crystal	symmetry	case	method	computed E_g [eV]
(11-20) rhombohedral Sr2OS surface	R-3m	7.9 Å film	DFT (PBE)	2.23
monoclinic ScBr2Cl	Pm	-	hybrid DFT (HSE06)	3.57
AlGaN2	P3m1	-	HSE06@PBE	3.87
monoclinic ordered CdTe0.5S0.5	Cm	-	DFT-LDA	0.56